Calculated properties

PBEsol ΔSCF on r2SCAN+rVV10 geometries gives a surface Ru atom (bonded to H, O and 9 Ru, and to N of the adsorbate; 0.9 Å below the adsorbate-free surface's top heavy atom) beside the adsorbed product of the step NH3 → NH2* + H* (NH3 dissociates at a bond to H) on Ru(0001)-(2×2) with 0.25 ML of O in hcp sites (coverage 0.99 per nm²) (remark: the product may have lower forms) a Ru 3d5/2 BE (vs. E_F, one-point calibration to experiment) of 280.20 eV and a ΔBE(Ru 3d5/2) vs. the substrate peak of 0.21 eV. PBEsol ΔSCF on r2SCAN+rVV10 geometries gives a surface Ru atom (bonded to H, 6 Al and 4 Ru; level with the adsorbate-free surface's top heavy atom; one of 2 alike) beside reacted SiH4 (split into SiH2 (on Ru) and 2 × H (on Ru)) on clean RuAl(110) (coverage 1.00 per nm²) (remark: its lab check passed, but had no case like this; its calibration, in a metal, may not carry over; other products may be lower) a Ru 3d5/2 BE (vs. E_F, one-point calibration to experiment) of 278.66 eV.